Mn(SO2)2(AsF6)2 (Fdd2) by r2SCAN+U → Néel temperature 3.0 K, mean-field ordering temperature 4.7 K, Curie-Weiss temperature θCW -4.7 K, bandwidth of spin-wave excitations 0.48 meV, spin-wave velocity along the fastest direction 0.33 km/s, lowest spin-wave speed c_min 0.17 km/s
Ce6Ru2Hg (C2/m), 99Ru Mössbauer spectrum by DFT (r2SCAN) → Ru isomer shift relative to Ru metal -0.06 mm/s, e²qQ for Ru 1.50 mm/s, main component Vzz of the EFG tensor at Ru 19.3 ×10²¹ V/m², EFG asymmetry parameter η at the Ru site 0.14
Sr2Cu3AuAl4 (P-4m2, tetragonal) by DFT (r2SCAN) → interband imaginary permittivity ε″ at 0.5 eV 90, interband imaginary permittivity ε″ at 0.75 eV 44, interband imaginary permittivity ε″ at 1 eV 26, interband imaginary permittivity ε″ at 1.25 eV 23, interband imaginary permittivity ε″ at 1.5 eV 18, interband imaginary permittivity ε″ at 2 eV 12
RhSi4P4 (P1, triclinic) by DFT (r2SCAN) → occupation n_4d per Rh atom 8.3, band center ε_4d − EF of occupied Rh states -4.34 eV, occupation n_3p per Si atom 2.5, occupation n_3p per P atom 3.6, band center ε_3p − EF of occupied P states -5.58 eV
Ti3VC2Sb2 (P3m1, trigonal) by DFT (r2SCAN) → interband imaginary permittivity ε″ at 0.5 eV 58, interband imaginary permittivity ε″ at 0.75 eV 41, interband imaginary permittivity ε″ at 1 eV 41, interband imaginary permittivity ε″ at 1.25 eV 35, interband imaginary permittivity ε″ at 1.5 eV 24, interband imaginary permittivity ε″ at 2 eV 17
Li4Al3Si3O12Cl (P-43n) by DFT (r2SCAN) → mean Li Bader volume 3.5 Å3, mean Al Bader volume 3.5 Å3, mean Si Bader volume 2.8 Å3, mean O Bader volume 18.4 Å3, mean Cl Bader volume 44.4 Å3
Ca3LaMg8 (R3m, rhombohedral) by DFT (r2SCAN) → R(450 nm) 51 %, R(550 nm) 75 %, R(633 nm) 78 %, R(650 nm) 78 %
Cs2TiI4Cl2 (C2/m, monoclinic) by r2SCAN+rVV10 → E(VB) − E(VB−1) 0.04 eV
BaWS4 (I4_1/a, tetragonal) by r2SCAN+rVV10 → cell volume per atom 28.2 Å3/atom
Hf2FeAs2 (P6_3/mmc, hexagonal) by DFT (r2SCAN) → occupation n_5d per Hf atom 3.2, band center ε_5d − EF of occupied Hf states -3.15 eV, occupation n_3d per Fe atom 7.0, band center ε_3d − EF of occupied Fe states -1.89 eV, occupation n_4s per As atom 1.5, band center ε_4s − EF of occupied As states -12.32 eV
HfZrPtCu (Amm2, orthorhombic) by DFT (r2SCAN) → interband imaginary permittivity ε″ at 0.5 eV 81, interband imaginary permittivity ε″ at 0.75 eV 44, interband imaginary permittivity ε″ at 1 eV 39, interband imaginary permittivity ε″ at 1.25 eV 34, interband imaginary permittivity ε″ at 1.5 eV 30, interband imaginary permittivity ε″ at 2 eV 18
Cs3LaNp2Te6 (C2/m, monoclinic) by r2SCAN+rVV10 → main component Vzz of the EFG tensor at La 2.35 ×10²¹ V/m², EFG asymmetry parameter η at the La site 0.17, magnitude of CQ(La) 11.7 MHz, La NQR frequency ν_NQR (highest line) 2.50 MHz
Y3Ni4 (Immm, orthorhombic) by DFT (r2SCAN) → occupation n_4d per Y atom 2.1, band center ε_4d − EF of occupied Y states -2.24 eV, occupation n_3d per Ni atom 8.9, band center ε_3d − EF of occupied Ni states -2.02 eV
Ta2Co2Rh (P4/mbm) by DFT (r2SCAN) → magnitude of CQ(Co) 78.7 MHz, Co NQR frequency ν_NQR (highest line) 16.8 MHz, main component Vzz of the EFG tensor at Rh 5.92 ×10²¹ V/m², EFG asymmetry parameter η at the Rh site 0.00
MoPd12Sn3 (P4/mmm), 119Sn Mössbauer spectrum by DFT (r2SCAN) → average isomer shift relative to CaSnO3 or SnO2 1.67 mm/s
RbNiBr3 (P63/mmc) by r2SCAN+U+rVV10 → occupation n_4p per Rb atom 6.0, mean energy of the filled rubidium 4p states measured from the valence band edge -9.51 eV, occupation n_3d per Ni atom 8.3, mean energy of the filled nickel 3d states measured from the valence band edge -3.31 eV, occupation n_4p per Br atom 5.6, mean energy of the filled bromine 4p states measured from the valence band edge -1.62 eV